Simulation summary

Ti$_{4}$CoPt$_{3}$Si$_{4}$ (No. 6), neutral missing Ti atom (VTi) (next to 1 Co, 5 Pt, 5 Si and 4 Ti), 24-atom cell by DFT-r2SCAN → density of states within about 0.4 eV of the Fermi level 0.627 states/eV per atom
IrMoO5 (Amm2) by DFT-PBEsol (remark: doubtful: the average over energy may be far from the value at the Fermi level itself, and can even change the other way) → density of states within about 0.4 eV of the Fermi level 0.359 states/eV per atom
DyNiSb$_{2}$ (No. 129), Mn-on-Ni substitution (MnNi), 25% Mn by DFT-PBEsol → density of states within about 0.4 eV of the Fermi level 1.549 states/eV per atom, spin polarisation near the Fermi level -63.59 %, net spin moment of the cell 21.33 μB, largest spin moment on one atom 4.664 μB
Sc$_{3}$Rh$_{2}$In$_{4}$ (No. 174), Cd-on-In substitution (CdIn) (12-fold site), 1 in 12 by r2SCAN+SOC → density of states within about 0.4 eV of the Fermi level 0.515 states/eV per atom
TiCrP (No. 189) by DFT-PBEsol → density of states within about 0.4 eV of the Fermi level 0.582 states/eV per atom, shear modulus (Hill average) 135.1 GPa, Young's modulus (Hill average) 337.0 GPa, elastic constant C11 403.8 GPa, elastic constant C12 147.1 GPa, elastic constant C13 144.0 GPa
Hf$_{4}$CuP (No. 124), Zn-on-Cu substitution (ZnCu), 1 in 4 by HSE12s → density of states within about 0.4 eV of the Fermi level 0.672 states/eV per atom
TiMo5Ir2 (P-4m2), neutral Ir vacancy, 32-atom cell by SCAN+rVV10 → density of states within about 0.4 eV of the Fermi level 0.909 states/eV per atom
AuBe5-type UPt$_{5}$, Au-on-Pt substitution (AuPt) (6-fold site), 5% Au by DFT-HSE06 → density of states within about 0.4 eV of the Fermi level 0.390 states/eV per atom, spin polarisation near the Fermi level 13.78 %, net spin moment of the cell 5.518 μB, largest spin moment on one atom 1.950 μB
Ti$_{6}$Al$_{2}$N (No. 164), Ga-on-Al substitution (GaAl), 1 in 6 by DFT-PBEsol → density of states within about 0.4 eV of the Fermi level 0.991 states/eV per atom
Fe6PtPdNi4 (P4mm), Cu substituting for Ni (site 3 of 4), 12.5% Cu by DFT (LDA) → density of states within about 0.4 eV of the Fermi level 0.964 states/eV per atom, spin polarisation near the Fermi level -34.39 %
ordered Sr$_{0.5}$Ca$_{0.5}$Bi$_{3}$ (No. 123) by DFT-r2SCAN → density of states within about 0.4 eV of the Fermi level 0.517 states/eV per atom
ZnIn$_{2}$ (No. 225), Cd-on-In substitution (CdIn), 1 in 16 by HISS (remark: doubtful) → density of states within about 0.4 eV of the Fermi level 0.295 states/eV per atom
Nb$_{3}$WMo$_{4}$ (No. 123), Bi-on-W substitution (BiW), 1 in 4 by optB88-vdW → density of states within about 0.4 eV of the Fermi level 0.691 states/eV per atom
TaMoS$_{3}$Se (No. 160), neutral missing Se atom (VSe), 24-atom cell by HSE06+D3(BJ) (remark: doubtful: the cells may differ in a second way, such as a distortion that only some of them made, so their differences needn't come from the stated change) → density of states within about 0.4 eV of the Fermi level 0.313 states/eV per atom
CV$_{2}$ (No. 164), Re-on-vanadium substitution (Re$_{V}$), 1 in 18 by DFT-PBEsol → density of states within about 0.4 eV of the Fermi level 0.579 states/eV per atom
Ti$_{10}$VSb$_{5}$ (No. 5), neutral missing Ti atom (Va$_{Ti}$) (6-fold site), 32-atom cell by DFT-HSE06 → density of states within about 0.4 eV of the Fermi level 0.577 states/eV per atom
CuGa$_{2}$Te$_{4}$ (No. 111), neutral Ga on the Cu site (GaCu), 28-atom cell by DFT-PBEsol → density of states within about 0.4 eV of the Fermi level 0.340 states/eV per atom
θ-manganese mononitride (No. 139), Mg-on-Mn substitution (MgMn), 1 in 16 by DFT-HSE06 → density of states within about 0.4 eV of the Fermi level 0.190 states/eV per atom, spin polarisation near the Fermi level 10.71 %, net spin moment of the cell 4.759 μB, largest spin moment on one atom 3.733 μB
RuCu$_{3}$Al$_{8}$ (No. 221), Zn-on-Cu substitution (ZnCu), 1 in 6 by DFT-PBEsol → density of states within about 0.4 eV of the Fermi level 0.404 states/eV per atom
IrCo2Cu2Al5 (C2/m), Si substituting for Al (next to 3 Al, 3 Co, 3 Cu and 2 Ir), 1 in 15 by SG4 → density of states within about 0.4 eV of the Fermi level 0.447 states/eV per atom
Ca2Ir2GaSi (P4mm), Mg substituting for Ca (8-fold site), 1 in 8 by rev-vdW-DF2 → density of states within about 0.4 eV of the Fermi level 0.364 states/eV per atom
SrPdSi (No. 198), Pt-on-Pd substitution (PtPd), 1 in 16 by r2SCAN+SOC → density of states within about 0.4 eV of the Fermi level 0.283 states/eV per atom
Sr$_{2}$Pt$_{3}$PdAl$_{4}$ (No. 115), neutral Al on the Pt site (AlPt) (4-fold site), 30-atom cell by DFT-HSE06 → density of states within about 0.4 eV of the Fermi level 0.405 states/eV per atom
YNi$_{2}$Al$_{3}$ (No. 191), Ga-on-Al substitution (GaAl) (site 1 of 2), 1 in 18 by DFT (LDA) → density of states within about 0.4 eV of the Fermi level 0.466 states/eV per atom
Y$_{3}$Si (No. 62) by SOGGA11 → density of states within about 0.4 eV of the Fermi level 1.202 states/eV per atom
Mg$_{2}$La$_{8}$In (No. 12) by DFT-r2SCAN → density of states within about 0.4 eV of the Fermi level 1.079 states/eV per atom
LaY$_{2}$Pd$_{9}$ (No. 123) by r2SCAN+rVV10 → density of states within about 0.4 eV of the Fermi level 0.406 states/eV per atom
corundum-type titanium sesquioxide (No. 167), F-on-O substitution (FO), 4.17% F by DFT-HSE06 → density of states within about 0.4 eV of the Fermi level 0.246 states/eV per atom
SrCo$_{6}$S$_{8}$ (No. 148) by DFT-r2SCAN (remark: doubtful: the average over energy may be far from the value at the Fermi level itself, and can even change the other way) → density of states within about 0.4 eV of the Fermi level 0.536 states/eV per atom
ScPt2Zn (P4/mmm), neutral Sc vacancy, 32-atom cell by DFT-PBEsol → density of states within about 0.4 eV of the Fermi level 0.312 states/eV per atom
VRuCoPt (No. 47) by HSEsol → density of states within about 0.4 eV of the Fermi level 0.384 states/eV per atom
Y2Ir3GaSi4 (C222) by DFT-PBEsol → density of states within about 0.4 eV of the Fermi level 0.477 states/eV per atom